DFT results

compound & symmetry & system & method & remark & result \\
\hline
gaseous SiFCl & - & name: chlorofluorosilylene & B2GP-PLYP-D3(BJ)//ωB97X-D3(BJ) & not checked against measurements & vertical electron affinity 0.51 eV; anion vertical detachment energy 0.97 eV \\
perovskite BaTiO3 with 4 Ca for Ba in 8 formula units & - & one quasi-random cell, stress-free, space group Pmm2, pseudocubic axes a ≤ b ≤ c & PBEsol & the same calculation in PBEsol on the r2SCAN+rVV10 structure missed its lab check & optical permittivity along a 5.99; optical permittivity along b 6.00; optical permittivity along c 5.24 \\
α-GaN & - & As atom occupying a N lattice site ($\mathrm{As_{N}}$), net charge +1, 1 unpaired e⁻, 1E20 defects/cc, free-carrier scattering omitted & PBEsol (partly with r2SCAN force constants) + T-matrix and Boltzmann transport & the same calculation in r2SCAN missed its lab check on dopants that give free carriers; the defect's scattering is probably a little low; leaves out scattering by the defect's spin or reorientation; rough, as its electronic state depends on the k-points; sensitive to a small gap between the defect's levels & mean phonon-defect scattering rate from the force-constant change alone (1 THz) 0.25 ns⁻¹; mean phonon-defect scattering rate from the force-constant change alone (1.5 THz) 1.4 ns⁻¹; mean phonon-defect scattering rate from the force-constant change alone (2 THz) 5.0 ns⁻¹; mean phonon-defect scattering rate from the force-constant change alone (3 THz) 44 ns⁻¹; mean phonon-defect scattering rate from the force-constant change alone (4 THz) 120 ns⁻¹; mean phonon-defect scattering rate from the force-constant change alone (6 THz) 69 ns⁻¹ \\
gas-phase dissociative ionization e⁻ + (SiMeCl2)2 → CH3SiClSiCl2CH3 + Cl⁺ + 2 e⁻ & - & parent molecule: 1,1,2,2-tetrachloro-1,2-dimethyldisilane & PBE0-D3(BJ)//ωB97X-D3(BJ) & not checked against measurements & thermochemical threshold energy at 0 K 17.59 eV \\
gas-phase dissociation BH2(tBu) → BH(tBu) + H & - & - & r2SCAN-D4//ωB97X-D3(BJ) & not checked against measurements & bond dissociation energy at 0 K 4.25 eV \\
decomposition of surface-bound SiHOCH$_3$ to surface-bound CH$_3$O and SiH on silicon-terminated TaSi$_2$(10-12) & - & - & optB88-vdW//rev-vdW-DF2 & not checked against measurements; the surface itself rearranges & reaction energy (each species adsorbed separately) -0.26 eV \\
polar orthorhombic (Pca21) HfO2 with Gd on 3.12% of the cation sites and F on 1.56% of the anion sites & - & stress-free, one quasi-random Hf31GdO63F cell, single domain, axis 1 the long one and 3 along the polarization as counted from fluorite & PBEsol & not checked against measurements & piezoelectric constant e33 -1.33 C/m²; piezoelectric constant e31 -1.53 C/m²; piezoelectric constant e32 -1.40 C/m²; piezoelectric constant e15 -0.23 C/m²; piezoelectric constant e24 0.67 C/m² \\
MoSi$_2$ & No. 139 & Ti atom occupying a Si lattice site ($\mathrm{Ti_{Si}}$) & PBEsol on r2SCAN geometries & not checked against measurements; may not be converged with the cell's size & solution energy (against bulk Ti and bulk Si) 1.12 eV \\
F_O in the TiN(001)/m-HfO$_2$(010)/TiN(001) stack with 7.5 excess O per nm² & - & distance to the outermost electrode plane 10.0 Å, interface 1, in HfO$_2$ (monoclinic), coordination 3 Hf, sheet density 9.4×10¹³ cm⁻² & r2SCAN & one site in one model & charge state at the electrode's Fermi level 1 e; number of Bader electrons that the electrode gains from the defect 0.34; Bader charge of the F atom -0.81 e; length of the F atom's shortest bond, to Hf 2.16 Å \\
free-standing 2H-WSe$_2$ monolayer with Ta at the W site & - & - & rev-vdW-DF2 & depends on the cell's size; a carrier spreads over the cell; not checked against measurements & formation energy when neutral (from bcc Ta and bcc W) -0.61 eV \\
gas-phase dissociative electron attachment e⁻ + SiCl(NMe2)2 → SiCl(NMe2)⁻ + NMe2 & - & - & PBE0-D3(BJ)//ωB97X-D3(BJ) & not checked against measurements & thermochemical threshold energy at 0 K 1.65 eV \\
bcc Mo(110) / Ir2Si-terminated MnP-type IrSi(101) junction & - & lowest layer listed first, 15 and 4 surface cells matched, strain within 2.7%, close-packed rows parallel & PBEsol + Landauer transport & the same calculation in r2SCAN missed its lab check on sharp joins of pure metals; an idealized interface; may not be converged; a lower structure may exist & specific resistance 4.30 fΩ m²; mean electron reflection probability (incident from the lower Mo) 87.7 %; mean electron reflection probability (incident from the upper IrSi) 39.4 %; Landauer conductance per area 0.1476 ×10¹⁵ S/m² \\
gas-phase reaction Ni(allyl)(hfac) → Ni(allyl) + hfac & - & hfac: hexafluoroacetylacetonato & a collision-limit estimate on ωB97M-V//PBE0-D3(BJ) & not checked against measurements; unsure, as CCSD(T) disagrees & log10 of an upper bound on the high-pressure rate constant in s⁻¹ (200 °C) -30.4; log10 of an upper bound on the high-pressure rate constant in s⁻¹ (300 °C) -21.4; log10 of an upper bound on the high-pressure rate constant in s⁻¹ (400 °C) -15.0 \\
CF$_2$ on the 2×1 reconstructed Ge(100) surface terminated by one H per dimer atom & - & coverage 0.78 per nm², reacted: CHF2 (with H from the surface, on Ge) & r2SCAN+rVV10 & not checked against measurements; other products may be lower & reactive adsorption energy from the gas (negative if exothermic) -2.70 eV \\
ZrO$_2$ (polar orthorhombic Pca2₁) doped with Mg on 3.12% of the cation sublattice and charge-balanced by vacancies on 1.56% of O sites & - & (001) film, ε$_{xx}$ = ε$_{yy}$ = +1%, single SQS cell (Zr$_{31}$MgO$_{63}$) & r2SCAN+rVV10 & - & mean Bader charge of Mg 1.77 e; mean Bader charge of Zr 2.69 e; mean Bader charge of O -1.35 e \\
O vacancy in the vicinity of the a-In$_3$GaZn$_2$O$_8$/a-Al$_2$O$_3$ interface & - & 1.4 Å into the amorphous Al2O3 from interface 2, total charge +2, reaction: H in the O vacancy + H on a nearby anion → the vacancy + H2 & HSE06 & one path at one site in one model; the products have a lower arrangement; not checked against measurements & reverse barrier 0.48 eV \\